Simulation summary

ordered Sc₂S₂.₅Se₀.₅ (C2/m), (010) facet, 3.7 Å slab | rev-vdW-DF2 | ionization potential 6.24 eV
GaAlSbAs (Cm) | PET-OMAD-S (machine-learned potential) | volume 25.6 Å³ per atom
Zr₂NiPt (Pmc2₁) | HSE03 | density of states within about 0.4 eV of the Fermi level 0.650 states/eV per atom
Sn₃GeS₄Se₄ (Pm), ultrathin sheet, 1L | optB88-vdW (remark: doubtful: it includes the strain energy of another functional's geometry) | formation energy -0.21 eV per atom